formula & symmetry & experimental value & functional & remark & result \\
\hline
CeHf$_7$O$_{16}$ & P$\bar{1}$ & - & DFT-HSE06 & - & ion-clamped dielectric constant 4.40; optical index n 2.10; birefringence 0.069; R (below E$_g$) 0.126; electronic polarizability 36.3 Å³ per formula unit \\
CeHf$_3$O$_8$ & P1 & - & DFT-r2SCAN & - & ion-clamped dielectric constant 5.36; ionic permittivity 22.7; optical index n 2.31; birefringence 0.053; R (below E$_g$) 0.157; electronic polarizability 20.0 Å³ per formula unit \\
SiH & P-3m1 & - & r2SCAN and r2SCAN+rVV10 & - & ion-clamped dielectric constant 5.85; ionic permittivity 0.56; optical index n 2.42; birefringence 0.844; R (below E$_g$) 0.172; electronic polarizability 4.77 Å³ per formula unit \\
calcium tellurite (CaTeO$_3$) & P2$_1$ & - & DFT-r2SCAN & - & ion-clamped dielectric constant 3.28; ionic permittivity 6.09; optical index n 1.81; birefringence 0.071; R (below E$_g$) 0.083; electronic polarizability 8.86 Å³ per formula unit \\
MgRu$_2$O$_6$ & P$\bar{3}$1m & - & DFT-HSE06 & - & ion-clamped dielectric constant 7.75; optical index n 2.78; birefringence 0.997; R (below E$_g$) 0.222; electronic polarizability 16.3 Å³ per formula unit \\
hexagonal lithium potassium sulfate & - & refractive index = 1.4717 (at 589 nm, along c, 298 K), size of the birefringence = 0.0006 (II, at 546.1 nm) & DFT-r2SCAN & - & ion-clamped dielectric constant 2.19; ionic permittivity 2.98; optical index n 1.48; birefringence 0.001; R (below E$_g$) 0.037; electronic polarizability 6.66 Å³ per formula unit \\
BaSr$_2$O$_3$ & P$\bar{3}$m1 & - & DFT-HSE06 & - & ion-clamped dielectric constant 3.50; optical index n 1.87; birefringence 0.001; R (below E$_g$) 0.092; electronic polarizability 12.0 Å³ per formula unit \\
Cr2Te4O11 & P21/c & - & DFT-HSE06 & - & ion-clamped dielectric constant 4.10; optical index n 2.03; birefringence 0.088; R (below E$_g$) 0.115; electronic polarizability 31.3 Å³ per formula unit \\
potassium hydrogen cyanamide (CHKN$_2$) & P2$_1$2$_1$2$_1$ & - & r2SCAN and r2SCAN+rVV10 & - & ion-clamped dielectric constant 2.54; ionic permittivity 3.48; optical index n 1.59; birefringence 0.016; R (below E$_g$) 0.052; electronic polarizability 5.62 Å³ per formula unit \\
C$_5$H$_9$N$_2$O$_8$Tb & C222$_1$ & - & DFT-HSE06 & - & ion-clamped dielectric constant 2.41; optical index n 1.55; birefringence 0.069; R (below E$_g$) 0.047; electronic polarizability 19.6 Å³ per formula unit \\
Ge$_4$Se$_3$S & Pmn2$_1$ & - & DFT-r2SCAN & has imaginary modes & ion-clamped dielectric constant 21.0; optical index n 4.58; birefringence 1.032; R (below E$_g$) 0.412; electronic polarizability 38.3 Å³ per formula unit; maximum polar LO phonon wavenumber 256 1/cm \\
TlTbTe$_2$ & R$\bar{3}$m & - & DFT-HSE06 & - & ion-clamped dielectric constant 8.74; optical index n 2.96; birefringence 0.089; R (below E$_g$) 0.244; electronic polarizability 23.5 Å³ per formula unit \\